DFT results

formula & system & method & remark & result \\
\hline
freestanding (0001)-oriented film of wurtzite GaN (P63mc, 10 cation layers thick) & OH⁻/H⁺ adsorbed on the positive/negative polar surface, 3 of each per 2×2 supercell of area 35 Å² & r2SCAN+rVV10 & not checked against measurements; sensitive to the arrangement of H & vacuum level at the polarization's positive face minus that at its negative face 1.24 eV \\
freestanding (001)-oriented ZrO2 thin film 3 cation layers thick, cut from the ferroelectric orthorhombic Pca2_1 phase & bulk polarization along c, pristine surfaces & PBEsol on r2SCAN+rVV10 geometries & not checked against measurements; it may have no barrier to the lower form; only metastable & vacuum level at the polarization's positive face minus that at its negative face -2.05 eV \\
a free-standing (111) film of 2 cation layers cut from polar orthorhombic (Pca21) HfO2 & polar axis c, with 4 × (O replaced by 2 F) on each face per 45 Å² cell & r2SCAN+rVV10 & not checked against measurements; it may have no barrier to the lower form; only metastable & vacuum level at the polarization's positive face minus that at its negative face -0.41 eV; change in ionisation energy from the bare film (from the bulk band edge, mean of both faces) 2.70 eV \\
freestanding (001)-oriented Hf0.5Zr0.5O2 thin film 6 cation layers thick, cut from the ferroelectric orthorhombic Pca2_1 phase & polar axis along c, alternating Hf/Zr layers, uptake of 2 H2O per 26 Å² on each face, face polarity labels taken from the as-cut slab & PBEsol on r2SCAN+rVV10 geometries & not checked against measurements; the film left that phase as it relaxed, and what it became depends on the search; sensitive to the arrangement of H & vacuum level at the polarization's positive face minus that at its negative face -0.43 eV \\